[PBEsol+DMFT] cubic perovskite strontium ferrate(IV), neutral missing Sr atom (v_Sr), 35-atom cell: maximum long-time d-shell magnetic moment in the paramagnetic phase = 3.655 μB, largest instantaneous d-electron local moment = 3.829 μB